Calculated properties

D1a WNi4
functional: DFT (r2SCAN)
remark: not checked against measurements
ρλ along the a axis at constant λ: 14.9 ×10⁻¹⁶ Ω m²
ρ₀λ product along c (constant mean free path approximation): 8.84 ×10⁻¹⁶ Ω m²
product of bulk resistivity and electron mean free path, averaged over current directions, with constant mean free path: 12.1 ×10⁻¹⁶ Ω m²